Computed values

[LAK ΔSCF on r²SCAN geometries] amorphous InGaZnO4, Zn atom (neighbours O at 1.90, 1.91 and 1.98 Å; H at 1.70 Å; nearest metal Ga at 2.94 Å; 1.7 Å from the defect) at an O vacancy holding one H (charge -1; as H on metal; the missing O was bonded to 1 In, 1 Ga and 1 Zn; nearest metals Zn at 2.0 Å, In at 2.1 Å, Ga at 2.2 Å, Ga at 2.6 Å and Ga at 2.9 Å) (remark: not checked against measurements; a learned potential made the glass; it may ionize in a larger cell; metals trap two of the electrons, and in HSE06 such forms are almost never as stable as charge +1; without the cell's charged background, about 0.2 eV higher per unit of positive charge): core-electron binding energy shift ΔCEBE of Zn 2p from the Zn mean in the defect-free film = -0.17 eV